Computed values

sX-LDA run on mercury gallium selenide HgGa₂Se₂, slab model of the (010) surface, about 9 Å thick ({11-20} on the underlying hexagonal axes) finished: E_vac − E_VBM = 5.2 eV
r²SCAN run on Pd4Ni (space group R-3m), neutral Ni vacancy, 35-atom cell finished: electronic DOS in a window of about ±0.4 eV centered on the Fermi energy = 1.042 states/eV per atom, spin polarization near the Fermi level = -33.39 %, cell spin magnetic moment = 15.83 Bohr magnetons, highest spin magnetic moment among all atomic sites = 1.141 Bohr magnetons